DFT results

1. bare W(110) slab, surface W atom (bonded to H and 10 W, and to Si of the adsorbate; 0.1 Å above the adsorbate-free surface's top heavy atom; one of 2 alike) beside the adsorbed product of the step SiH3(NiPr2) → SiH3* + NiPr2*, areal coverage of 0.88 per square nanometer: r²SCAN on r²SCAN+rVV10 geometries (remark: the product may have lower forms) Bader charge of W (ground state) 0.13 e, Bader charge of W (with the core hole, counting its charge) -0.51 e